Computed values

Crystal & System & Functional & Remark & Result \\
\hline
cation-codoped polar orthorhombic ZrO$_{2}$ containing Y (6.25% of cation sites) and Ta (6.25% of cation sites) & (001) film, equibiaxial strain 0%, one SQS realization, cell contents Zr$_{28}$Y$_{2}$Ta$_{2}$O$_{64}$ & HSE06 on r2SCAN+rVV10 geometries & not checked against measurements & calculated energy gap (counting any defect levels) 5.3 eV \\
layered hexagonal Al$_{0.67}$Sc$_{0.33}$N with Ti donors on 18.8% of the cation sublattice and compensating metal-site vacancies on 6.25% of it, flat layers imposed & σ = 0, single SQS configuration, Al$_{20}$Sc$_{16}$Ti$_{9}$N$_{48}$ & PBEsol & the same calculation in HSE06 missed its lab check & calculated energy gap (counting any defect levels) 0.9 eV \\
antipolar orthorhombic (Pbca) ZrO$_{2}$ doped with 6.25 cat.% Sc, charge-compensated by oxygen vacancies on 1.56% of the O sites & on a (111) polar-phase template at 0% epitaxial strain, in its own energetically favored orientation, one Zr$_{30}$Sc$_{2}$O$_{63}$ quasirandom configuration & HSE06 on r2SCAN+rVV10 geometries & not checked against measurements & calculated energy gap (counting any defect levels) 5.0 eV \\
Sn-doped rutile TiO$_{2}$ (1 Sn replacing Ti in 8 formula units) & epitaxial (110) film fully strained on RuO$_{2}$, C2/m phase & DD-PBE0 on r2SCAN+rVV10 geometries & not checked against measurements & calculated energy gap 3.2 eV \\
wurtzite-type BeO with magnesium substituted on 25% of the cation sites & σ = 0, single SQS configuration, Be$_{36}$Mg$_{12}$O$_{48}$ & r2SCAN+rVV10 & the same calculation in HSE06 missed its lab check & calculated energy gap (counting any defect levels) 6.5 eV \\
180° domain wall on the (010) plane of Pca2_1 ZrO$_{2}$ & tetragonal distortion pattern preserved, polar layers aligned, strain perpendicular to the polar axis of 0% along a and -3% along b & r2SCAN+rVV10 & not checked against measurements & calculated energy gap (of a single domain, on the supercell's k-mesh) 4.3 eV; calculated energy gap (with the walls, on the supercell's k-mesh) 4.3 eV; ΔE$_{VBM}$ relative to a single domain 0.12 eV; CBO relative to a single domain 0.04 eV \\
wurtzite-structure Al$_{0.75}$Sc$_{0.25}$N with 6.25% cation-site occupancy by zirconium and 2.08% charge-compensating metal-site vacancies & (0001) film, equibiaxial strain +1%, one SQS realization, cell contents Al$_{32}$Sc$_{12}$Zr$_{3}$N$_{48}$ & HSE06 on r2SCAN+rVV10 geometries & this method missed its lab check & calculated energy gap (counting any defect levels) 3.6 eV \\
monoclinic (P21/c) ZrO2 with Sr on 3.12% of the cation sites and compensating vacancies on 1.56% of the O sites & clamped to the polar phase's (111) plane at +3% biaxial strain, in its own lowest orientation, one quasi-random Zr31SrO63 cell & LDA & not checked against measurements & calculated energy gap (counting any defect levels) 3.5 eV \\
charge-compensated Ga-doped tetragonal Hf$_{0.5}$Zr$_{0.5}$O$_{2}$ (P42/nmc) with Ga on 6.25% of cation sites and vacancies on 1.56% of O sites & σ = 0, single SQS configuration, Hf$_{15}$Zr$_{15}$Ga$_{2}$O$_{63}$ & HSE06 & not checked against measurements; the tetragonal cell is distorted, and is tetragonal only on average & calculated energy gap (counting any defect levels) 5.8 eV \\
magnesium- and vanadium-codoped wurtzite AlN, with 16.7% and 8.33% of cation sites occupied, respectively & σ = 0, single SQS configuration, Al$_{36}$Mg$_{8}$V$_{4}$N$_{48}$ & HSE06 & this method missed its lab check & calculated energy gap (counting any defect levels) 2.1 eV \\
non-polar orthorhombic Hf$_{0.5}$Zr$_{0.5}$O$_{2}$ (space group Pbcn) with substitutional molybdenum at 12.5% of cation sites and charge-compensating vacancies at 6.25% of cation sites & σ = 0, single SQS configuration, Zr$_{14}$Hf$_{12}$Mo$_{4}$O$_{64}$ & r2SCAN+rVV10 & not checked against measurements & calculated energy gap (counting any defect levels) 2.2 eV \\
wz-GaN & stress-free, lowest unconstrained path found for polarization reversal in 48 formula units & HSE06 on r2SCAN+rVV10 geometries & - & calculated energy gap (at the transition state) 3.1 eV \\
wurtzite-type AlN with indium substituted on 16.7% of the cation sites & σ = 0, single SQS configuration, Al$_{40}$In$_{8}$N$_{48}$ & HSE06 on r2SCAN+rVV10 geometries & this method missed its lab check & calculated energy gap (counting any defect levels) 4.2 eV \\
La-doped layered hexagonal Al$_{0.83}$Sc$_{0.17}$N (8.33% of cation sites, layers held flat) & σ = 0, single SQS configuration, Al$_{36}$Sc$_{8}$La$_{4}$N$_{48}$ & HSE06 on r2SCAN+rVV10 geometries & this method missed its lab check & calculated energy gap (counting any defect levels) 2.7 eV \\
monoclinic (P21/c) HfO2 with Gd on 6.25% of the cation sites and Nb on 6.25% of the cation sites & stress-free, one quasi-random Hf28Gd2Nb2O64 cell & r2SCAN+rVV10 & not checked against measurements; 4f levels left out & calculated energy gap (counting any defect levels) 3.5 eV \\
antipolar orthorhombic (Pbca) HfO2 with Si on 6.25% of the cation sites & clamped to the polar phase's (111) plane at -3% biaxial strain, in its own lowest orientation, one quasi-random Hf30Si2O64 cell & r2SCAN+rVV10 & not checked against measurements & calculated energy gap (counting any defect levels) 4.5 eV \\
monoclinic (P21/c) Hf0.5Zr0.5O2 with Sc on 12.5% of the cation sites and compensating vacancies on 3.12% of the O sites & clamped to the polar phase's (001) plane at -2% biaxial strain, in its own lowest orientation, one quasi-random Hf14Zr14Sc4O62 cell & HSE06 on r2SCAN+rVV10 geometries & not checked against measurements & calculated energy gap (counting any defect levels) 5.1 eV \\
(Sc, Nb) co-doped monoclinic HfO$_{2}$ (P21/c) with 3.12% Sc and 3.12% Nb on the cation sites & σ = 0, single SQS configuration, Hf$_{30}$ScNbO$_{64}$ & r2SCAN+rVV10 & not checked against measurements & calculated energy gap (counting any defect levels) 3.4 eV \\
strontium- and silicon-codoped wurtzite AlN, with 12.5% and 12.5% of cation sites occupied, respectively & σ = 0, single SQS configuration, Al$_{36}$Sr$_{6}$Si$_{6}$N$_{48}$ & PBEsol & the same calculation in HSE06 missed its lab check & calculated energy gap (counting any defect levels) 1.9 eV \\
polar orthorhombic (Pca21) ZrO2 with Y on 12.5% of the cation sites and compensating vacancies on 3.12% of the O sites & (111) film at 0% biaxial strain, one quasi-random Zr28Y4O62 cell & r²SCAN & not checked against measurements; a more distorted form of the stress-free polar phase is lower & calculated energy gap (counting any defect levels) 3.9 eV \\
wurtzite AlN doped with Be on 6.25% of cation sites and charge-compensated by vacancies on 2.08% of the N sites & σ = 0, single SQS configuration, Al$_{45}$Be$_{3}$N$_{47}$ & HSE06 & this method missed its lab check & calculated energy gap (counting any defect levels) 3.2 eV \\
tetragonal (P42/nmc) Hf0.5Zr0.5O2 with La on 12.5% of the cation sites and Nb on 12.5% of the cation sites & stress-free, one quasi-random Hf12Zr12La4Nb4O64 cell & HSE06 & not checked against measurements; the tetragonal cell is distorted, and is tetragonal only on average & calculated energy gap (counting any defect levels) 4.8 eV \\
180° domain boundary on (10-10) in wurtzite ZnSe & zigzag polarity inversion boundary (IDB*) & r2SCAN+rVV10 & not checked against measurements; small changes of the gap are unreliable & calculated energy gap (of a single domain, on the supercell's k-mesh) 1.9 eV; calculated energy gap (with the walls, on the supercell's k-mesh) 2.0 eV; ΔE$_{VBM}$ relative to a single domain -0.01 eV; CBO relative to a single domain 0.03 eV \\
(Gd, Nb) co-doped monoclinic Hf$_{0.5}$Zr$_{0.5}$O$_{2}$ (P21/c) with 12.5% Gd and 12.5% Nb on the cation sites & σ = 0, single SQS configuration, Hf$_{12}$Zr$_{12}$Gd$_{4}$Nb$_{4}$O$_{64}$ & LDA & not checked against measurements; 4f levels left out & calculated energy gap (counting any defect levels) 2.9 eV \\